First-principles data

LaPd4CuIn2 in R-3m by r²SCAN -> mean La Bader volume 22.8 Å^3, mean Pd Bader volume 20.4 Å^3, mean Cu Bader volume 12.1 Å^3, mean In Bader volume 17.6 Å^3
triclinic C₁₃H₁₀CdCl₂N₆ in P1̄, No. 2 by r2SCAN+rVV10 -> mean Cd Bader volume 18.4 Å^3, mean C Bader volume 9.4 Å^3, mean N Bader volume 14.9 Å^3, mean H Bader volume 5.7 Å^3, mean Cl Bader volume 35.5 Å^3
HfZrCuZn in F-43m by r²SCAN -> mean Hf Bader volume 16.5 Å^3, mean Zr Bader volume 16.0 Å^3, mean Cu Bader volume 18.7 Å^3, mean Zn Bader volume 19.2 Å^3
rhombohedral Ba₂IrAl₂ in R3̄m, No. 166 by r²SCAN -> mean Ba Bader volume 44.0 Å^3, mean Ir Bader volume 43.2 Å^3, mean Al Bader volume 14.4 Å^3
rhombohedral Ca₃Cu₇Ag₂ in R3̄m, No. 166 by r²SCAN -> mean Ca Bader volume 13.7 Å^3, mean Cu Bader volume 17.5 Å^3, mean Ag Bader volume 19.9 Å^3
tetragonal TiRuIr₆ in P4/mmm, No. 123 by r²SCAN -> mean Ti Bader volume 8.3 Å^3, mean Ru Bader volume 12.4 Å^3, mean Ir Bader volume 15.5 Å^3
K3ReO4 in I-42m by r²SCAN -> mean K Bader volume 19.8 Å^3, mean Re Bader volume 19.3 Å^3, mean O Bader volume 17.2 Å^3
Ca2Ir12P7 in P-3 by r²SCAN -> mean Ca Bader volume 11.5 Å^3, mean Ir Bader volume 16.7 Å^3, mean P Bader volume 12.1 Å^3
orthorhombic NiBiAs in Pmn2₁, No. 31 by r²SCAN -> mean Ni Bader volume 13.2 Å^3, mean Bi Bader volume 25.1 Å^3, mean As Bader volume 21.3 Å^3
monoclinic Na₂Mn₂Si₂O₇ in P2₁/c, No. 14 by r2SCAN+U -> mean Na Bader volume 8.9 Å^3, mean Mn Bader volume 11.8 Å^3, mean Si Bader volume 2.8 Å^3, mean O Bader volume 17.0 Å^3
orthorhombic Mn₃Rh₃Pt₂ in Cmmm, No. 65 by r²SCAN -> mean Mn Bader volume 10.2 Å^3, mean Rh Bader volume 15.5 Å^3, mean Pt Bader volume 18.2 Å^3
tetragonal BaMg₂Sn₂ in P4/nmm, No. 129 by r²SCAN -> mean Ba Bader volume 30.1 Å^3, mean Mg Bader volume 8.5 Å^3, mean Sn Bader volume 49.6 Å^3
monoclinic K₄OsO₄ in C2/m, No. 12 by r²SCAN -> mean K Bader volume 20.1 Å^3, mean Os Bader volume 19.8 Å^3, mean O Bader volume 17.2 Å^3
cubic Zr₆Co₁₆Al₇ in Fm3̄m, No. 225 by r²SCAN -> mean Zr Bader volume 15.4 Å^3, mean Co Bader volume 16.2 Å^3, mean Al Bader volume 6.6 Å^3
orthorhombic PbIn₂S₄ in Pnma, No. 62 by r²SCAN -> mean Pb Bader volume 23.4 Å^3, mean In Bader volume 15.3 Å^3, mean S Bader volume 26.0 Å^3
tetragonal Rb₂PtBr₄ in I4/mmm, No. 139 by r2SCAN+rVV10 -> mean Rb Bader volume 28.0 Å^3, mean Pt Bader volume 27.9 Å^3, mean Br Bader volume 37.6 Å^3